DFT results

When Cu3SiTe in Pmmm is calculated with GGA-PBE, the D(E) averaged from about 0.2 eV below to about 0.2 eV above EF is 0.464 states/eV per atom.
When a sheet of WRe2S6 is calculated with GGA-PBEsol, the D(E) averaged from about 0.2 eV below to about 0.2 eV above EF is 0.817 states/eV per atom.
When GeSi7 in R3 is calculated with r2SCAN meta-GGA (remark: doubtful), the D(E) averaged from about 0.2 eV below to about 0.2 eV above EF is 0.075 states/eV per atom.
We ran vdW-DF-C09 on RuZrVN3 in P-6 and found that its D(E) averaged from about 0.2 eV below to about 0.2 eV above EF is 0.567 states/eV per atom.
When Sn2Au3Ni3 in R-3m (under biaxial strain of -1.5% in the (11-20) plane) is calculated with GGA-PBEsol, the D(E) averaged from about 0.2 eV below to about 0.2 eV above EF is 0.454 states/eV per atom, the strain energy per atom is 2.004 meV/atom and the avg. in-plane stress (+ = tension) is -1.484 GPa.
When Cu3Au-type Cu3Pt is calculated with GGA-PBEsol, the D(E) averaged from about 0.2 eV below to about 0.2 eV above EF is 0.444 states/eV per atom.
When ZnCdO2 in P4/nmm is calculated with DFT-LDA, the D(E) averaged from about 0.2 eV below to about 0.2 eV above EF is 0.182 states/eV per atom.
When Zr2NbO6 in P-3m1 (under biaxial strain of -1% in the (11-20) plane) is calculated with GGA-PBE, the D(E) averaged from about 0.2 eV below to about 0.2 eV above EF is 0.656 states/eV per atom, the strain energy per atom is 2.605 meV/atom and the avg. in-plane stress (+ = tension) is -3.708 GPa.
When GaZnAg4La2 in R-3m is calculated with GGA-PBEsol, the D(E) averaged from about 0.2 eV below to about 0.2 eV above EF is 0.528 states/eV per atom.
We ran vdW-DF-cx on MoWN2 in Pmm2 and found that its D(E) averaged from about 0.2 eV below to about 0.2 eV above EF is 0.520 states/eV per atom and its average vF is 5.524 10⁵ m/s.
When ilmenite TiFeO3 in R-3 (+2% uniaxial strain along [0001]) is calculated with r2SCAN meta-GGA, the D(E) averaged from about 0.2 eV below to about 0.2 eV above EF is 0.227 states/eV per atom, the electron spin polarization in an energy window around EF is -100 % and the highest spin moment of any atom is 3.704 Bohr magnetons. In the lab, unstrained TiFeO3 (R-3) shows an ordered moment of 4 μB (for Fe, approximate, neutron diffraction).
When Nb2TaZr2N5 in R3m is calculated with GGA-PBE, the D(E) averaged from about 0.2 eV below to about 0.2 eV above EF is 0.404 states/eV per atom.